Calculated properties

Formula	Symmetry	Case	Functional	Remark	Result
non-crystalline InGaZnO4 formed by cooling at 3 kelvin per picosecond	-	O atom (bonded to 2 In and 1 Ga at 1.85 to 2.11 Å), melt-quench model no. 4, without defects	DFT-r2SCAN	such values missed their lab check; a learned potential made the glass	electric quadrupole coupling constant C_Q of the O-17 nucleus 5.08 MHz; ηQ 0.13
Cu(110) slab with a single B-for-Cu substitution at 3.7 Å depth	-	-	rev-vdW-DF2	this method missed its lab check on pure metals; a whole plane shifted sideways, so it may depend on the slab's size	E_form(B_Cu) with respect to BH3(g) − 3/2 H2(g) and solid Cu 0.71 eV
polar orthorhombic (Pca21) HfO2	-	stress-free	DFT-HSE06	-	calculated Eg 6.14 eV
beta-Si3N4	P63/m	interstitial Au, charge -2, spin 1/2, about Cs symmetry, nucleus: N with 3 Si at 1.69 to 1.82 Å, 1.82 Å from the atom with the most spin, mean of 2 alike	r2SCAN on HSE06 geometries	this charge is never the stable one; in a test radical the isotropic part was over 25% off the all-electron value	isotropic ¹⁴N hfcc 28.3 MHz; dipolar hyperfine coupling T of ¹⁴N (A∥ = A_iso + 2T) 1.84 MHz
the reaction RhF* → Rh* + F* on Rh(111) precovered with 4.0 I per nm²	-	1.01 nm² cell	rev-vdW-DF2	this method missed its lab check on clean surfaces' barriers; the saddle has no imaginary mode on a rigid slab	forward activation barrier from the adsorbed reactant 0.45 eV; reverse activation energy relative to the separately adsorbed products 0.27 eV; ΔΔE_TS (covered − clean, each vs. gas phase) -0.22 eV
adsorbed NH3 on hydroxylated hexagonal-phase La2O3(0001) with a hydroxyl density of 10.0 OH nm⁻²	-	molecularly adsorbed at 0.83 per nm²	ωB97M-V//r2SCAN+rVV10	not checked against measurements; one of several forms of this termination; the surface is metastable, as it has a lower form; a bond of the surface opens	ΔE_ads (negative means binding) -0.64 eV
Ni at the coincidence-lattice interface between Cu(111) and Si-terminated 3C-SiC(111)	-	areal solute density 1/0.72 nm⁻², commensurate 13:9 surface cells, θ = 13.9°, ε(SiC) = -1.4%, -1.4%	RPBE	the same calculation in r2SCAN missed its lab check; an idealized interface, with no sites tried inside the SiC; the conductor would break within itself first	Rice-Wang change in work of separation per solute atom, solute on the Cu fracture surface (negative if embrittling) 0.19 eV
amorphous mixed oxide of indium, gallium and zinc in the atomic proportions 2:1:2	-	O atom (bonded to 2 In and 1 Zn at 2.06 to 2.12 Å), melt-quench model no. 1, without defects	r2SCAN with semicore states	such values missed their lab check; a learned potential made the glass	electric quadrupole coupling constant C_Q of the O-17 nucleus -2.99 MHz